Computed values

* cubic Y2O3 in Ia-3, Si on Y's site next to a vacancy of O, charge +3, on the Y site with 6 O at 2.25 to 2.33 Å, atom: Y with 5 O at 2.13 to 2.49 Å, 2.4 Å from the defect: r2SCAN QTAIM atomic charge of Y in the ground state 2.17 e, Δq_Bader(Y) relative to the pristine bulk -0.04 e